Task: estimate the r2SCAN result for a sheet of WSSe (space group P3m1) (2 layers) (remark: doubtful).
Answer: ionization potential 5.83 eV

Q: What does r2SCAN+D4 give for the rutile magnesium fluoride(110) surface (space group P42/mnm) (13.1 Å film)?
A: The ionization potential is 9.37 eV.

Task: estimate the PBEsol result for the Zn3SeTe2(11-20) surface (space group P3m1) (4.2 Å film).
Answer: ionization potential 5.50 eV

Task: estimate the PBE0@PBE result for a (110)-oriented slab of boron phosphide (about 11 Å thick).
Answer: ionization potential 6.33 eV